First-principles data

At the DFT-r2SCAN level, CuGa$_2$AsTe$_2$ [I$\bar{4}$m2, No. 119] shows a highest principal lattice thermal conductivity (LTC) at room temperature from an r2SCAN phonon BTE calculation of 15.33 W/(m K). At the DFT-r2SCAN level, wurtzite-derived Mg$_2$PN$_3$ shows a highest principal lattice thermal conductivity (LTC) at room temperature from an r2SCAN phonon BTE calculation of 30.62 W/(m K) and a lattice thermal conductivity enhancement on isotopic purification at room temperature (r2SCAN) of 2.5 %. At the DFT-r2SCAN level, arsenopyrite-type rhodium diphosphide [P2$_1$/c, No. 14] shows a highest principal lattice thermal conductivity (LTC) at room temperature from an r2SCAN phonon BTE calculation of 46.21 W/(m K) and a lattice thermal conductivity enhancement on isotopic purification at room temperature (r2SCAN) of 0 %. At the DFT-r2SCAN level, copper gallium tin selenide (CuGaSnSe$_4$) [I$\bar{4}$, No. 82] shows a highest principal lattice thermal conductivity (LTC) at room temperature from an r2SCAN phonon BTE calculation of 6.09 W/(m K). At the DFT-r2SCAN level, manganese chromium selenide (Mn$_3$CrSe$_6$) [R$\bar{3}$, No. 148] (temperature: 300) (remark: without scattering by electrons or spins; metallic, and in good metals electrons carry most of the heat; the lattice part leaves out scattering by electrons, so may be too high) shows a highest principal lattice thermal conductivity (LTC) at room temperature from an r2SCAN phonon BTE calculation of 2.57 W/(m K), an average lattice thermal conductivity κ$_L$ at room temperature without isotope scattering (Boltzmann transport equation, r2SCAN) of 2.13 W/(m K), a r2SCAN phonon thermal conductivity in the a direction at room temperature from Boltzmann transport theory of 2.57 W/(m K), a lattice contribution to the thermal conductivity along b at room temperature (Boltzmann transport, r2SCAN meta-GGA) of 2.57 W/(m K) and a c-axis phonon thermal conductivity κ$_{ph}$ at room temperature (Boltzmann transport equation, r²SCAN meta-GGA) of 1.19 W/(m K). According to DFT-r2SCAN, skutterudite Ge$_3$Ir$_2$S$_3$ has a highest principal lattice thermal conductivity (LTC) at room temperature from an r2SCAN phonon BTE calculation of 14.63 W/(m K). According to DFT-r2SCAN, yttrium molybdenum nitride (YMoN$_3$) [C2/c, No. 15] has a highest principal lattice thermal conductivity (LTC) at room temperature from an r2SCAN phonon BTE calculation of 8.60 W/(m K). According to r2SCAN+rVV10, BeGeAs2 [I-42d] has a highest principal lattice thermal conductivity (LTC) at room temperature from an r2SCAN phonon BTE calculation of 47.61 W/(m K). According to DFT-r2SCAN, Ca5VN5 [Pbcm] has a highest principal lattice thermal conductivity (LTC) at room temperature from an r2SCAN phonon BTE calculation of 4.73 W/(m K). According to r2SCAN+rVV10, chalcopyrite BeSnP$_2$ has a highest principal lattice thermal conductivity (LTC) at room temperature from an r2SCAN phonon BTE calculation of 36.59 W/(m K). According to r2SCAN+rVV10, beta-vanadium pentoxide has a highest principal lattice thermal conductivity (LTC) at room temperature from an r2SCAN phonon BTE calculation of 11.70 W/(m K). According to r2SCAN+rVV10, magnesium beryllium selenide (MgBe$_2$Se$_3$) [Cmc2$_1$, No. 36] (temperature: 300) has a highest principal lattice thermal conductivity (LTC) at room temperature from an r2SCAN phonon BTE calculation of 20.40 W/(m K), an average lattice thermal conductivity κ$_L$ at room temperature without isotope scattering (Boltzmann transport equation, r2SCAN) of 21.90 W/(m K), a 4ph scattering rate Γ$_{4ph}$ normalised by the total rate for heat-carrying modes at room temperature (BTE with r2SCAN force constants) of 6.8 %, a Λ$_{50}$ at room temperature (phonon BTE, r2SCAN) of 159.8 nm, a r2SCAN phonon thermal conductivity in the a direction at room temperature from Boltzmann transport theory of 18.18 W/(m K) and a lattice contribution to the thermal conductivity along b at room temperature (Boltzmann transport, r2SCAN meta-GGA) of 20.40 W/(m K). At the DFT-r2SCAN level, barium strontium oxide (BaSr$_3$O$_4$) [Cmmm, No. 65] shows a highest principal lattice thermal conductivity (LTC) at room temperature from an r2SCAN phonon BTE calculation of 4.82 W/(m K). According to DFT-r2SCAN, BaLaGa3O7 [Cmm2] has a highest principal lattice thermal conductivity (LTC) at room temperature from an r2SCAN phonon BTE calculation of 1.97 W/(m K). At the r2SCAN+rVV10 level, MgSnAsP [I2$_1$2$_1$2$_1$, No. 24] shows a highest principal lattice thermal conductivity (LTC) at room temperature from an r2SCAN phonon BTE calculation of 13.13 W/(m K). At the DFT-r2SCAN level, monoclinic aluminum niobate shows a highest principal lattice thermal conductivity (LTC) at room temperature from an r2SCAN phonon BTE calculation of 21.16 W/(m K) and a lattice thermal conductivity enhancement on isotopic purification at room temperature (r2SCAN) of 0.06 %. At the r2SCAN+rVV10 level, chalcopyrite lithium gallium telluride [I$\bar{4}$2d, No. 122] shows a highest principal lattice thermal conductivity (LTC) at room temperature from an r2SCAN phonon BTE calculation of 7.26 W/(m K). At the DFT-r2SCAN level, chalcopyrite AgAlSe2 [I-42d] shows a highest principal lattice thermal conductivity (LTC) at room temperature from an r2SCAN phonon BTE calculation of 0.92 W/(m K). At the DFT-r2SCAN level, Zn$_2$GeSiAs$_4$ [I$\bar{4}$, No. 82] shows a highest principal lattice thermal conductivity (LTC) at room temperature from an r2SCAN phonon BTE calculation of 19.42 W/(m K). At the r2SCAN+rVV10 level, Ba$_2$SbBr [R$\bar{3}$m, No. 166] shows a highest principal lattice thermal conductivity (LTC) at room temperature from an r2SCAN phonon BTE calculation of 1.79 W/(m K). According to DFT-r2SCAN, Y$_4$O$_4$S$_3$ [Amm2, No. 38] has a highest principal lattice thermal conductivity (LTC) at room temperature from an r2SCAN phonon BTE calculation of 9.61 W/(m K). According to r2SCAN+rVV10, CdSiAsP [I2$_1$2$_1$2$_1$, No. 24] has a highest principal lattice thermal conductivity (LTC) at room temperature from an r2SCAN phonon BTE calculation of 9.14 W/(m K). According to DFT-r2SCAN, Sr3(BO3)2 [Pnnm] (temperature: 300) has a highest principal lattice thermal conductivity (LTC) at room temperature from an r2SCAN phonon BTE calculation of 3.15 W/(m K), an average lattice thermal conductivity κ$_L$ at room temperature without isotope scattering (Boltzmann transport equation, r2SCAN) of 3.24 W/(m K), a 4ph scattering rate Γ$_{4ph}$ normalised by the total rate for heat-carrying modes at room temperature (BTE with r2SCAN force constants) of 8.0 %, a Λ$_{50}$ at room temperature (phonon BTE, r2SCAN) of 17.6 nm, a r2SCAN phonon thermal conductivity in the a direction at room temperature from Boltzmann transport theory of 2.95 W/(m K) and a lattice contribution to the thermal conductivity along b at room temperature (Boltzmann transport, r2SCAN meta-GGA) of 3.10 W/(m K). According to DFT-r2SCAN, chalcopyrite copper aluminum disulfide has a highest principal lattice thermal conductivity (LTC) at room temperature from an r2SCAN phonon BTE calculation of 7.07 W/(m K).